Simulation summary

r²SCAN+rVV10 gives LaCoSb2 (space group P4/nmm) an average volume per atom of 24.4 Å^3/atom.
r2SCAN gives the LiGaSe2(100) surface (space group Pna21) a surface energy σ of 0.44 J m-2.
r²SCAN+rVV10 gives ullmannite-type PdSbS a magnetic moment per atom of 0.00 μB per atom.
HSE06 gives orthorhombic ZnGeN2 (space group Pna21) a theoretical electronic band gap of 3.21 eV. Experiment gives it a band gap of 3.3 eV (orthorhombic, direct).
HSE06+D3 predicts that chalcopyrite CuBSe2 has a theoretical minimum direct band gap of 2.27 eV, a crystallographic density Dx of 5.91 g/cm³ and an energy relative to competing phases of -37 meV per atom.
r2SCAN gives the (120) surface of Sc5Se4 (space group I4/m) a surface energy σ of 0.64 J m-2.
r2SCAN predicts that the YGe2(061) surface (space group Cmcm) (remark: perhaps lowered by a distortion) has a surface energy σ of 0.92 J m-2.
r2SCAN gives Mn3B2 (space group P4/mbm) a bulk elastic modulus of 248 GPa.
HSE06 gives NaBiO2 (space group C2/c) a theoretical minimum direct band gap of 2.19 eV, a crystallographic density Dx of 6.92 g/cm³ and an energy relative to competing phases of -5 meV per atom.
r2SCAN gives Mg2HgSe3 (space group Cc) a crystallographic density Dx of 4.93 g/cm³, an energy relative to competing phases of 14 meV per atom and a cohesion energy of 2.97 eV per atom.
r²SCAN+rVV10 predicts that W2N (space group I41/amd) has a crystallographic density Dx of 17.66 g/cm³, an energy relative to competing phases of 195 meV per atom, a cohesion energy of 7.36 eV per atom and a density of states at the Fermi level of 0.50 per eV per atom. Experiment gives W2N (Fm-3m) a density of 17.893 g/cm³ (X-ray density).
r2SCAN predicts that ilmenite NiTiO3 (space group R-3) has a bulk elastic modulus of 202 GPa.
r2SCAN gives the Cu2InO4(001) surface (space group C2/m) a vacuum work function of 6.37 eV.
r²SCAN+D4 predicts that ScGeTe4 (space group Cmc21) has a ΔHf of -0.57 eV per atom.
r²SCAN+U predicts that Ca2WO5 (space group P21/c) has a bulk elastic modulus of 123 GPa.
r2SCAN predicts that Hf2Nb2C3 (space group C2/m) has a crystallographic density Dx of 10.24 g/cm³, an energy relative to competing phases of 20 meV per atom and a density of states at the Fermi level of 0.30 per eV per atom.
r2SCAN gives the LiPdCd3(151) surface (space group Cmcm) a surface energy σ of 0.84 J m-2.
the study of adsorption in HSE06+D4 (starting from r²SCAN's structures) gives the (001) surface of DyNbO4 (space group I41/a) an adsorption energy E_ads of OH calculated using HSE06 with the D4 dispersion correction of 1.652 eV.
r2SCAN gives the CaTiTeO6(11-22) surface (space group P312) a surface energy σ of 1.00 J m-2.
r2SCAN predicts that Ni3O2(BO3) (space group Pbam) has a ΔHf of -1.58 eV per atom.
DD-r²SCANH with spin-orbit coupling predicts that delafossite CuGaO2 has a smallest vertical gap relative to the band gap Eg, both from DD-r2SCANH of 1.30 eV.
the study of a defect (r²SCAN+rVV10, against HSE06's band edges) gives interstitial Ni in MgZnSn2As4 (space group I-4) a defect formation enthalpy at mid-gap EF under the growth conditions most favourable to the defect of 1.71 eV and a formation energy of the interstitial with the Fermi level at midgap, referenced to the pure element of 1.18 eV.
an optimally tuned hybrid with spin-orbit coupling predicts that NaAlTe2 (space group I4/mcm) has a theoretical electronic band gap of 2.37 eV.
r2SCAN gives interstitial H in Ge5Si11 (space group P1) (remark: may include the filling of a band) a binding energy for single-H insertion of -1.69 eV.
r2SCAN predicts that an interstitial hydrogen atom (H_i) in Nb3AlC (space group Cmcm) has a binding energy for single-H insertion of 0.35 eV, an excess volume of the cell with one added H atom over the pristine cell of 1.3 Å^3 and a net cell magnetic moment change ΔM for one added H atom of 0.00 Bohr magnetons.
r2SCAN predicts that NaCuIn4 (space group Cmcm) has a bulk elastic modulus of 46 GPa.
r2SCAN predicts that the Sb(SO4)F3(001) surface (space group P212121) has an energy of adsorption of NH3 (r²SCAN meta-GGA) of -1.92 eV.
r2SCAN gives the Cu2HgSiTe2Se2(100) surface (space group C2) an ionization potential of 4.81 eV.
r2SCAN predicts that Zr3Ta3N (space group Fd-3m) has a magnetic moment per atom of 0.00 μB per atom.
r²SCAN+rVV10 predicts that Ho5SbTe5 (space group C2/m) has an average volume per atom of 30.5 Å^3/atom.
HSE06+D3 gives BaCdOTe (space group P4/nmm) an average volume per atom of 24.7 Å^3/atom.
the study of adsorption in HSE06 (starting from r²SCAN's structures) gives the (001) surface of TaMoN (space group P4/nmm) a hydrogen adsorption energy calculated with the HSE06 hybrid functional of -0.405 eV.